[HISS] Si dangling bond (backed by two N and one O) with B in place of the Si near the interface of SiO2 on Si3N4, at a depth of 0.7 Å in amorphous Si3N4 from interface 2 (remark: one site in one model; not checked against measurements): passivation reaction energy (negative if exothermic) exchanging atoms with α-rhombohedral B and Si (Fermi level at mid-gap of amorphous Si3N4) = -1.86 eV
[hybrid DFT (HSE06)] Si4O5N2/Si(001) interface, Si dangling bond (backed by three Si, a model of the Pb1 centre) with B in place of the Si near the interface, in the silicon, 1.1 Å away from interface 2 (remark: one site in one model; not checked against measurements): passivation reaction energy (negative if exothermic) exchanging atoms with α-rhombohedral B and Si (Fermi level at mid-gap of Si) = 0.11 eV
[hybrid DFT (HSE06)] Si dangling bond (backed by three O) with B in place of the Si near the interface of SiO2 on Si(110), at a depth of 4.3 Å in amorphous SiO2 from interface 2 (remark: one site in one model; not checked against measurements): passivation reaction energy (negative if exothermic) exchanging atoms with α-rhombohedral B and Si (Fermi level at mid-gap of Si) = -1.52 eV